DFT results

formula & symmetry & system & theory & remark & E − E(FM start) [meV per Ni atom] \\
\hline
L10 NiPt & P4/mmm & without spin polarization & LDA & doubtful: it includes the strain energy of another functional's geometry & -6.64 \\